Simulation summary

Within DD-r2SCAN, Mg on Al's site next to a vacancy of O in α-Al2O3 (R-3c) (in its lowest form at each charge) (remark: not checked against measurements) is found to have a defect relaxation volume for q = 0 of 3.3 Å^3.
An oxygen–gallium defect pair (O$_\text{i}$–Ga$_\text{Zn}$) in IGZO (InGaZnO$_{4}$) (P2/m, #10) (cation-ordered structure, lowest-energy configuration for each charge state) was studied in r2SCAN meta-GGA (remark: not checked against measurements), where its relaxation volume ΔV$_{rel}$ of the -1 charge state, Fermi energy at the valence band edge equals 8.7 Å^3, its V$_{rel}$ (q = -1, E$_{F}$ = CBM) equals 5.6 Å^3, its change in formation energy per unit tensile biaxial strain in the (001) plane for charge state -1 with the Fermi level at the valence band maximum equals -279 meV/% and its dE^f/dε under [100] uniaxial tension, charge state -1, E$_{F}$ = E$_{V}$ equals -74 meV/%.
Within DD-r2SCAN, a hydrogen–hydrogen defect pair (H$_\text{i}$–H$_\text{i}$) in o-hafnia (Pca2$_{1}$, #29) (most favourable atomic arrangement for each defect charge) (remark: not checked against measurements) is found to have a defect relaxation volume for q = 0 of 5.3 Å^3, a biaxial strain coefficient of the formation energy, (001) plane, tensile strain positive, charge state q = 0 of -126 meV/% and a dE_f/dε (uniaxial stress ∥ [100], tensile ε > 0, q = 0) of -32 meV/%.
Substitutional P (P_Zr) in the off-centre configuration in zirconium disilicide (ZrSi$_{2}$) (Cmcm, #63) was studied in r2SCAN meta-GGA, where its defect relaxation volume (216-site supercell) equals 4.0 Å^3, its shortest defect–Si distance equals 2.36 Å, its P defect-atom offset from the site center, Δr equals 0.85 Å and its net atomic charge of the P defect atom from Bader analysis equals -1.20 e.
A hydrogen–silicon defect pair (H$_\text{i}$–Si$_\text{Y}$) in C-type yttria (most favourable atomic arrangement for each defect charge) was studied in DD-r2SCAN (remark: not checked against measurements), where its relaxation volume ΔV$_{rel}$ of the +2 charge state, Fermi energy at the valence band edge equals -9.5 Å^3, its V$_{rel}$ (q = +2, E$_{F}$ = CBM) equals -0.2 Å^3, its minimum dE_f/dε over defect orientations for biaxial tensile strain in the (001) plane, q = +2, E$_{F}$ at the VBM equals 48 meV/%, its largest (most positive) strain derivative of the formation energy among defect orientations, (001) biaxial tension, charge state +2, Fermi level at the valence band maximum equals 127 meV/%, its strain sensitivity of the defect formation energy under [110] uniaxial tensile stress, signed minimum over orientations (q = +2, Fermi level at VBM) equals 3 meV/% and its max ∂E$_{form}$/∂ε for [110] uniaxial stress, tension positive, maximum taken over orientations, charge state q = +2, ε$_{F}$ = VBM equals 70 meV/%.
Interstitial F in cubic BAs (F-43m) (in the lowest form on its migration path) was studied in HSE06 hybrid DFT (remark: a rival form or path lies close; not checked against measurements), where its relaxation volume ΔV$_{rel}$ of the -1 charge state, Fermi energy at the valence band edge equals 10.3 Å^3 and its V$_{rel}$ (q = -1, E$_{F}$ = CBM) equals 11.4 Å^3.
Interstitial S in β-Ga2O3 (C2/m) (in the lowest form on its migration path) was studied in HSE06 hybrid DFT (remark: a rival form or path lies close; not checked against measurements), where its relaxation volume ΔV$_{rel}$ of the +2 charge state, Fermi energy at the valence band edge equals 21.5 Å^3 and its V$_{rel}$ (q = +2, E$_{F}$ = CBM) equals 36.3 Å^3.
Chlorine in an interstitial position (Cl$_\text{i}$) in silicon-I (most stable configuration on the diffusion path) was studied in DFT (PBEsol) (remark: the same calculation in r2SCAN missed its lab check), where its relaxation volume ΔV$_{rel}$ of the +1 charge state, Fermi energy at the valence band edge equals 19.3 Å^3 and its V$_{rel}$ (q = +1, E$_{F}$ = CBM) equals 16.2 Å^3.
Within r2SCAN meta-GGA, iron in an interstitial position (Fe$_\text{i}$) in 4H-silicon carbide (most favourable atomic arrangement for each defect charge) (remark: not checked against measurements) is found to have a defect relaxation volume for q = 0 of 9.7 Å^3, a biaxial strain coefficient of the formation energy, (001) plane, tensile strain positive, charge state q = 0 of -272 meV/% and a dE_f/dε (uniaxial stress ∥ [100], tensile ε > 0, q = 0) of -109 meV/%.
Substitutional vanadium in rhodium metal (Rh) (Fm-3m, #225) was studied in r2SCAN meta-GGA, where its defect relaxation volume (216-site supercell) equals -1.0 Å^3, its shortest defect–Rh distance equals 2.65 Å and its net atomic charge of the V defect atom from Bader analysis equals 1.30 e.
Within r2SCAN meta-GGA, a vacancy of O next to a vacancy of Zr in monoclinic ZrO2 (P21/c) (in its lowest form at each charge) (remark: not checked against measurements) is found to have a relaxation volume ΔV$_{rel}$ of the -3 charge state, Fermi energy at the valence band edge of 8.8 Å^3 and a V$_{rel}$ (q = -3, E$_{F}$ = CBM) of 8.4 Å^3.
Within r2SCAN meta-GGA, boron in an interstitial position (B$_\text{i}$) in wurtzite gallium nitride (P6$_{3}$mc, #186) (most stable configuration on the diffusion path) (remark: a rival form or path lies close; not checked against measurements) is found to have a relaxation volume ΔV$_{rel}$ of the +3 charge state, Fermi energy at the valence band edge of 13.4 Å^3 and a V$_{rel}$ (q = +3, E$_{F}$ = CBM) of 30.5 Å^3.
Nitrogen on the silicon site (N$_\text{Si}$) in β-silicon nitride (P6$_{3}$/m, #176) (most favourable atomic arrangement for each defect charge) was studied in HSE06 hybrid DFT (remark: not checked against measurements), where its relaxation volume ΔV$_{rel}$ of the +1 charge state, Fermi energy at the valence band edge equals -11.4 Å^3, its V$_{rel}$ (q = +1, E$_{F}$ = CBM) equals -9.2 Å^3, its change in formation energy per unit tensile biaxial strain in the (001) plane for charge state +1 with the Fermi level at the valence band maximum equals 275 meV/%, its strain sensitivity of the defect formation energy under [100] uniaxial tensile stress, signed minimum over orientations (q = +1, Fermi level at VBM) equals 58 meV/% and its max ∂E$_{form}$/∂ε for [100] uniaxial stress, tension positive, maximum taken over orientations, charge state q = +1, ε$_{F}$ = VBM equals 97 meV/%.
The silicon vacancy (V$_\text{Si}$) in nickel disilicide (NiSi$_{2}$) (Fm-3m, #225) was studied in r2SCAN meta-GGA, where its defect relaxation volume (96-site supercell) equals -9.1 Å^3.
Within r2SCAN (VASP), Y replacing In at the coherent twin interface with (111) twin plane in indium phosphide (InP) (F-43m, #216) (twinned by rotation, not reflection, net charge 0) is found to have a relaxation volume far from the fault of 10.0 Å^3.
Within r2SCAN (VASP), Al replacing Sc at the coherent twin interface with (111) twin plane in scandium trialuminide (Al$_{3}$Sc) (Pm-3m, #221) (mirror twin) is found to have a relaxation volume far from the fault of -0.4 Å^3.
A cadmium-on-aluminum substitution (Cd$_\text{Al}$) in theta-copper dialuminide (I4/mcm, #140) was studied in RPBE (remark: not checked against measurements), where its relaxation volume equals 6.8 Å^3, its rate of change of formation energy with (001) in-plane biaxial tensile strain equals -70 meV/% and its formation energy change per unit tensile strain under [100] uniaxial stress equals -22 meV/%.
Within DD-r2SCAN, a nitrogen–aluminum divacancy (V$_\text{N}$–V$_\text{Al}$) in wurtzite aluminum nitride (most favourable atomic arrangement for each defect charge) (remark: not checked against measurements) is found to have a relaxation volume ΔV$_{rel}$ of the -2 charge state, Fermi energy at the valence band edge of 1.7 Å^3, a V$_{rel}$ (q = -2, E$_{F}$ = CBM) of -12.3 Å^3, a change in formation energy per unit tensile biaxial strain in the (001) plane for charge state -2 with the Fermi level at the valence band maximum of -301 meV/%, a strain sensitivity of the defect formation energy under [100] uniaxial tensile stress, signed minimum over orientations (q = -2, Fermi level at VBM) of -117 meV/% and a max ∂E$_{form}$/∂ε for [100] uniaxial stress, tension positive, maximum taken over orientations, charge state q = -2, ε$_{F}$ = VBM of -87 meV/%.
Within r2SCAN meta-GGA, a vacancy of O in bixbyite In2O3 (Ia-3) (in its lowest form at each charge) (remark: not checked against measurements) is found to have a relaxation volume ΔV$_{rel}$ of the +2 charge state, Fermi energy at the valence band edge of 4.2 Å^3, a V$_{rel}$ (q = +2, E$_{F}$ = CBM) of 15.0 Å^3, a minimum dE_f/dε over defect orientations for biaxial tensile strain in the (001) plane, q = +2, E$_{F}$ at the VBM of -46 meV/%, a largest (most positive) strain derivative of the formation energy among defect orientations, (001) biaxial tension, charge state +2, Fermi level at the valence band maximum of -41 meV/%, a strain sensitivity of the defect formation energy under [110] uniaxial tensile stress, signed minimum over orientations (q = +2, Fermi level at VBM) of -38 meV/% and a max ∂E$_{form}$/∂ε for [110] uniaxial stress, tension positive, maximum taken over orientations, charge state q = +2, ε$_{F}$ = VBM of 8 meV/%.
Within r2SCAN meta-GGA, interstitial Cu in HfZrO4 (Pc) (an ordered alloy, in the lowest form on its migration path) (remark: a rival form or path lies close; not checked against measurements) is found to have a relaxation volume ΔV$_{rel}$ of the +1 charge state, Fermi energy at the valence band edge of 8.9 Å^3 and a V$_{rel}$ (q = +1, E$_{F}$ = CBM) of 11.0 Å^3.
Interstitial N in IrSi (Pnma) (most stable site, N next to 1 Si and 3 Ir) was studied in r2SCAN meta-GGA (remark: rough, from a coarse k-mesh), where its relaxation volume equals 8.6 Å^3.
Within r2SCAN meta-GGA, a phosphorus-on-aluminum substitution (P$_\text{Al}$) in ruthenium aluminide (RuAl) (Pm-3m, #221) is found to have a defect relaxation volume (216-site supercell) of -3.2 Å^3, a shortest defect–Ru distance of 2.48 Å and a net atomic charge of the P defect atom from Bader analysis of -0.27 e.
Within DD-r2SCAN, Zr on Ge's site in rutile GeO2 (P42/mnm) (in its lowest form at each charge) (remark: not checked against measurements) is found to have a defect relaxation volume for q = 0 of 10.9 Å^3, a biaxial strain coefficient of the formation energy, (001) plane, tensile strain positive, charge state q = 0 of -189 meV/% and a dE_f/dε (uniaxial stress ∥ [100], tensile ε > 0, q = 0) of -50 meV/%.
Within r2SCAN meta-GGA, N on O's site next to a vacancy of O in rutile SnO2 (P42/mnm) (in its lowest form at each charge) (remark: not checked against measurements) is found to have a relaxation volume ΔV$_{rel}$ of the +2 charge state, Fermi energy at the valence band edge of 3.7 Å^3 and a V$_{rel}$ (q = +2, E$_{F}$ = CBM) of 20.9 Å^3.
Within DD-r2SCAN, a chlorine-on-arsenic substitution (Cl$_\text{As}$) in zinc-blende gallium arsenide (F-43m, #216) (most favourable atomic arrangement for each defect charge) is found to have a relaxation volume ΔV$_{rel}$ of the +2 charge state, Fermi energy at the valence band edge of 12.1 Å^3, a V$_{rel}$ (q = +2, E$_{F}$ = CBM) of 48.6 Å^3, a change in formation energy per unit tensile biaxial strain in the (001) plane for charge state +2 with the Fermi level at the valence band maximum of -65 meV/% and a dE^f/dε under [110] uniaxial tension, charge state +2, E$_{F}$ = E$_{V}$ of -32 meV/%.
Within r2SCAN meta-GGA, a phosphorus–phosphorus defect pair (P$_\text{Si}$–P$_\text{Ge}$) in zinc-blende Si$_{0.5}$Ge$_{0.5}$ (atomically ordered alloy, global-minimum geometry for each charge state q) (remark: not checked against measurements) is found to have a defect relaxation volume for q = 0 of -1.5 Å^3, a biaxial strain coefficient of the formation energy, (001) plane, tensile strain positive, charge state q = 0 of 10 meV/%, a lowest slope of formation energy vs. tensile strain among defect orientations, uniaxial stress along [110], charge 0 of -59 meV/% and a maximum ∂E$_{form}$/∂ε over orientations, uniaxial tension along [110] with lateral relaxation, charge state 0 of 69 meV/%.
Within r2SCAN meta-GGA, off-center Cl on Si's site in W5Si3 (I4/mcm) (the 4a Si site) is found to have a defect relaxation volume (192-site supercell) of 8.6 Å^3, a shortest defect–W distance of 2.28 Å, a Cl defect-atom offset from the site center, Δr of 0.82 Å and a net atomic charge of the Cl defect atom from Bader analysis of -0.88 e.
Within DFT (PBEsol), substitutional vanadium in silver (Ag) (Fm-3m, #225) (remark: this method missed its lab check) is found to have a relaxation volume of -0.8 Å^3, a rate of change of formation energy with (111) in-plane biaxial tensile strain of 7 meV/% and a formation energy change per unit tensile strain under [100] uniaxial stress of 1 meV/%.
The zinc self-interstitial (Zn$_\text{i}$) in wurtzite zinc oxide (most favourable atomic arrangement for each defect charge) was studied in DD-r2SCAN (remark: not checked against measurements), where its relaxation volume ΔV$_{rel}$ of the +2 charge state, Fermi energy at the valence band edge equals 13.0 Å^3, its V$_{rel}$ (q = +2, E$_{F}$ = CBM) equals 17.9 Å^3, its change in formation energy per unit tensile biaxial strain in the (001) plane for charge state +2 with the Fermi level at the valence band maximum equals -189 meV/% and its dE^f/dε under [100] uniaxial tension, charge state +2, E$_{F}$ = E$_{V}$ equals -52 meV/%.
Within r2SCAN meta-GGA, substitutional tellurium (Te$_\text{Cu}$) in copper (Cu) (Fm-3m, #225) is found to have a defect relaxation volume (216-site supercell) of 13.8 Å^3, a shortest defect–Cu distance of 2.64 Å and a net atomic charge of the Te defect atom from Bader analysis of -0.16 e.
Vacancy-mediated tantalum self-diffusion in tantalum nitride (TaN) (P-62m, #189) (self-diffusion) was studied in r2SCAN meta-GGA, where its ground-state relaxation volume equals -3.7 Å^3 and its relaxation volume ΔV$_{rel}$ at the transition state equals -1.0 Å^3.
Within DD-r2SCAN, a hydrogen–vacancy defect pair (H$_\text{i}$–V$_\text{O}$) in zircon (ZrSiO$_{4}$) (most favourable atomic arrangement for each defect charge) (remark: not checked against measurements) is found to have a relaxation volume ΔV$_{rel}$ of the -3 charge state, Fermi energy at the valence band edge of 5.9 Å^3, a V$_{rel}$ (q = -3, E$_{F}$ = CBM) of -7.0 Å^3, a change in formation energy per unit tensile biaxial strain in the (001) plane for charge state -3 with the Fermi level at the valence band maximum of -30 meV/%, a strain sensitivity of the defect formation energy under [100] uniaxial tensile stress, signed minimum over orientations (q = -3, Fermi level at VBM) of -51 meV/% and a max ∂E$_{form}$/∂ε for [100] uniaxial stress, tension positive, maximum taken over orientations, charge state q = -3, ε$_{F}$ = VBM of 22 meV/%.